DFT results

compound & case & functional & remark & result \\
\hline
O-modified monolayer MoS$_{2}$ (8.6 O/nm²) & recoil ejection of SO from the surface, one trajectory at 0 K in a 1.40 nm² cell, SO recoiling as a unit along the outward normal with 3.075 eV, with 2 S-O bonds to the surface and S 3.25 Å under the highest atom, departing fragment: kicked atoms with clinging ligands, less any broken away & r2SCAN molecular dynamics & may be off, as the trajectory didn't conserve energy well & force pulling the departing fragment back at t = 15.52 fs 1.60 eV/Å; force pulling the departing fragment back at t = 33.97 fs 0.75 eV/Å; force pulling the departing fragment back at t = 53.7 fs 0.39 eV/Å; force pulling the departing fragment back at t = 74.37 fs -0.01 eV/Å; force pulling the departing fragment back at t = 95.37 fs 1.35 eV/Å; force pulling the departing fragment back at t = 119.37 fs -0.55 eV/Å \\
(001) face of monoclinic HfO$_{2}$, reconstructed while bare and then modified by replacing O with 2 Cl at 2.8 per nm² & recoil ejection of Hf from the surface, kick along the outward normal to the Hf atom, which has 4 Hf-O and 2 Hf-Cl bonds to the surface and lies 3.39 Å below the highest atom, 1.06 nm² cell at 0 K, one trajectory after a recoil of 15.22 eV, the departing fragment being the kicked atoms with any ligands that hung on them, less any that have broken away & r2SCAN molecular dynamics & may be off, as the trajectory didn't conserve energy well & force pulling the departing fragment back at t = 14.43 fs 7.84 eV/Å; force pulling the departing fragment back at t = 27.44 fs 7.87 eV/Å; force pulling the departing fragment back at t = 45.32 fs 5.00 eV/Å; force pulling the departing fragment back at t = 69.32 fs 3.48 eV/Å; force pulling the departing fragment back at t = 96.31 fs 1.64 eV/Å; force pulling the departing fragment back at t = 135.31 fs 1.62 eV/Å \\
β-Si$_{3}$N$_{4}$(10$\bar{1}$0), initially bare, with 2 N replaced by 3 O at 6.0 per nm² & recoil ejection of SiO3 from the surface, kick along the outward normal to the group SiO3 as a whole with ligands that it shared with its neighbours, which has 1 Si-O and 3 O-Si bonds to the surface and whose Si lies 2.42 Å below the highest atom, 1.32 nm² cell at 0 K, one trajectory after a recoil of 29.67 eV, the departing fragment being the kicked atoms with any ligands that hung on them, less any that have broken away & r2SCAN molecular dynamics & - & force pulling the departing fragment back at t = 78.81 fs -1.00 eV/Å; force pulling the departing fragment back at t = 117.92 fs -1.29 eV/Å; force pulling the departing fragment back at t = 119.51 fs -1.37 eV/Å; force pulling the departing fragment back at t = 127.41 fs 1.25 eV/Å; force pulling the departing fragment back at t = 164.07 fs 0.75 eV/Å \\
bare MgO(100) modified by 2:1 Cl-for-O replacement (5.7/nm²) & recoil ejection of MgCl from the surface, kick along the outward normal to the group MgCl as a whole with ligands that it shared with its neighbours, which has 5 Mg-Cl and 1 Cl-Mg bonds to the surface and whose Mg lies 1.42 Å below the highest atom, 1.41 nm² cell at 0 K, one trajectory after a recoil of 7.92 eV, the departing fragment being the kicked atoms with any ligands that hung on them, less any that have broken away & r2SCAN molecular dynamics & - & force pulling the departing fragment back at t = 10.16 fs 1.14 eV/Å; force pulling the departing fragment back at t = 21.25 fs 1.43 eV/Å; force pulling the departing fragment back at t = 32.84 fs 1.71 eV/Å; force pulling the departing fragment back at t = 43.04 fs 1.97 eV/Å; force pulling the departing fragment back at t = 56.55 fs 2.13 eV/Å; force pulling the departing fragment back at t = 70.92 fs 2.21 eV/Å \\